DFT results

compound, space group, system, functional, remark, result
Ge1 Ni2 Si1, No. 4, -, GGA-PBE, -, shortest interatomic distance d_min 2.349 angstrom
BaFe2TiO6, R3, "Nb substituting for Ti, 1 in 4", GGA-PBE, -, lattice parameter along the a axis 5.410 angstrom; unit-cell edge length c 14.59 angstrom; average distance from the dopant site to its 6 nearest neighbors 2.021 angstrom; relative change in volume per atom 1.653 %
Co1 Ni1 Pt2(110) surface, No. 47, film 6.4 angstroms in thickness, BLYP, -, density of electronic states g(E) within roughly 0.2 eV on either side of the Fermi level 1.315 states/eV per atom; spin polarization near EF -64.66 %; largest local magnetic moment (spin contribution) 1.954 μ_B
Mo1 P2(010) surface, No. 36, film 11.1 angstroms in thickness, GGA-PBEsol, -, mean distance to the closest neighbouring atom 2.268 angstrom; geometric slab thickness excluding atomic radii 10.08 angstrom; shortest interatomic distance d_min 2.154 angstrom
chalcopyrite CdGeAs₂(110) surface, -, film 16.8 angstroms in thickness, r²SCAN, -, mean distance to the closest neighbouring atom 2.475 angstrom; geometric slab thickness excluding atomic radii 15.79 angstrom; shortest interatomic distance d_min 2.325 angstrom
Al2 F8 K1 Rb1, No. 65, "neutral F interstitial (Fᵢ), vs. pure elements, 24 atoms/cell", GGA-PBEsol, -, E_form 1.10 eV
Ge1 O4 Sn1(010) surface, No. 65, film 13.1 angstroms in thickness, HSE06@PBE, -, CBM depth below vacuum 6.28 eV
TiP-type HfP, -, -, GGA-PBEsol, -, formation energy per atom -1.37 eV/atom
HCu2PO5, Pnnm, -, LDA, -, largest local magnetic moment (spin contribution) 0.000 μ_B
Ge7Si3, Imm2, -, GGA-PBE, -, electron band mass 0.13 m₀
S2 Ti1(110) surface, No. 122, film 5.7 angstroms in thickness, HSE, "doubtful: the cells may differ in a second way, such as a distortion that only some of them made, so their differences needn't come from the stated change", theoretical Eg^dir 2.000 eV
In2AlN3, Cm, "neutral N vacancy (site 3 of 6), 24-atom cell, from the pure elements", GGA-PBEsol, -, E_form 2.96 eV